r²SCAN predicts that Ba12Ag6Sn [Im-3, #204] has an elastic constant (C11) of 30.3 GPa, an elastic constant (C12) of 8.9 GPa and an elastic constant (C44) of 7.4 GPa.
r²SCAN gives In3Ga2Bi [Pn-3m, #224] (remark: elastically unstable) an elastic constant (C11) of 56.7 GPa, an elastic constant (C12) of 36.7 GPa and an elastic constant (C44) of -5.7 GPa.
r²SCAN gives MnCo5Ga6 [Immm, #71] an elastic constant (C11) of 290 GPa, an elastic constant (C12) of 139 GPa, an elastic constant (C13) of 70.4 GPa, an elastic constant (C22) of 194 GPa, an elastic constant (C23) of 149 GPa and an elastic constant (C33) of 286 GPa.
r²SCAN gives orthorhombic CsMgH3 an elastic constant (C44) of 17.4 GPa, an elastic constant (C55) of 13.7 GPa and an elastic constant (C66) of 15.5 GPa.
r²SCAN+U predicts that BaBiCoO4 [P-1, #2] has an elastic constant (C45) of 5.9 GPa, an elastic constant (C46) of -0.5 GPa and an elastic constant (C56) of -6.7 GPa.
r²SCAN gives Ca3Ru2Ga9 [Immm, #71] an elastic constant (C11) of 167 GPa, an elastic constant (C12) of 60.1 GPa, an elastic constant (C13) of 48.9 GPa, an elastic constant (C22) of 121 GPa, an elastic constant (C23) of 53.7 GPa and an elastic constant (C33) of 141 GPa.
r²SCAN gives Ru2IrO6 [P321, #150] an elastic constant (C11) of 378 GPa, an elastic constant (C12) of 237 GPa, an elastic constant (C13) of 212 GPa, an elastic constant (C33) of 254 GPa, an elastic constant (C44) of 155 GPa and an elastic constant (C14) of 20.0 GPa.
r²SCAN gives Sr5Ag [P4/mmm, #123] an elastic constant (C11) of 35.0 GPa, an elastic constant (C12) of 0.8 GPa, an elastic constant (C13) of 11.2 GPa, an elastic constant (C33) of 22.7 GPa, an elastic constant (C44) of 9.6 GPa and an elastic constant (C66) of 1.3 GPa.
r²SCAN predicts that AgSF [P-1] has an elastic constant (C45) of 4.1 GPa, an elastic constant (C46) of 1.5 GPa and an elastic constant (C56) of -1.9 GPa.
r²SCAN+rVV10 predicts that Ba5Ga2N4 [Cmce] has an elastic constant (C44) of 23.0 GPa, an elastic constant (C55) of 13.2 GPa and an elastic constant (C66) of 17.4 GPa.
r²SCAN predicts that SrCa2Zn6 [P6/mmm, #191] has an elastic constant (C11) of 81.4 GPa, an elastic constant (C12) of 41.7 GPa, an elastic constant (C13) of 31.0 GPa, an elastic constant (C33) of 44.8 GPa and an elastic constant (C44) of 23.2 GPa.
r²SCAN gives Ru2Ga3 [I4/mmm] an elastic constant (C11) of 318 GPa, an elastic constant (C12) of 139 GPa, an elastic constant (C13) of 130 GPa, an elastic constant (C33) of 295 GPa, an elastic constant (C44) of 64.6 GPa and an elastic constant (C66) of 70.2 GPa.